Simulation summary

With PET-OMAD-S (machine-learned potential), we obtain for triclinic Hf2Nb2C3 in P-1 an atomic volume of 13.2 Å³ per atom.
With PET-OMAD-S (machine-learned potential), we obtain for tetragonal ordered Hf0.5Ti0.5O2 in P4/nbm an atomic volume of 10.2 Å³ per atom.
Calculations on Ti2PdSi2 in P4/mbm with BEEF-vdW yield an atomic volume of 14.9 Å³ per atom.
Calculations on triclinic In5AlAs4P2 in P1 with PET-OMAD-S (machine-learned potential) yield an atomic volume of 26.3 Å³ per atom.
With DFT-PBEsol, we obtain for cubic Ta2NbRu in Fm-3m an atomic volume of 16.3 Å³ per atom.
Calculations on GdLuTi4Ir4 in Cmmm with DFT (r2SCAN) yield an atomic volume of 19.1 Å³ per atom.
With PET-OMAD-S (machine-learned potential), we obtain for rhombohedral ordered HgS0.5Se0.5 in R3m an atomic volume of 27.0 Å³ per atom.
Calculations on orthorhombic Fr3KCl4 in Cmmm with hybrid DFT (HSE06) yield an atomic volume of 42.8 Å³ per atom.
With BEEF-vdW, we obtain for monoclinic CoNi2Si3 in P21/m an atomic volume of 11.6 Å³ per atom.
With SCAN+rVV10, we obtain for rhombohedral KRb3CdP2 in R3m an atomic volume of 38.5 Å³ per atom.
With DFT-PBEsol, we obtain for trigonal Fe5Si in P-3m1 an atomic volume of 10.7 Å³ per atom.
With DFT-PBEsol, we obtain for monoclinic Rb3Tl3Cl2Br4 in Cm an atomic volume of 36.0 Å³ per atom.
With optPBE-vdW, we obtain for monoclinic Au2HgSiSTe3 in Cm an atomic volume of 29.7 Å³ per atom.
With DFT (LDA), we obtain for triclinic Si4AsN3O2 in P1 an atomic volume of 13.2 Å³ per atom.
With SevenNet-0 (machine-learned potential), we obtain for Sr2CaCu3O6 in C2/m an atomic volume of 13.1 Å³ per atom.
Calculations on rhombohedral Ga3AlN2P2 in R3m with PET-OMAD-S (machine-learned potential) yield an atomic volume of 15.5 Å³ per atom.